Calculations on rhombohedral potassium hexafluorovanadate(V) (space group R-3, no. 148) (ion: F, by: vacancy, directions: 3) with a search for hops corrected in HSE06 (with a learned potential, which alone relaxed some or all structures) (remark: here with no correction for the supercell's size) yield an E_m(V_F) for 3D percolation (HSE06) of 0.25 eV.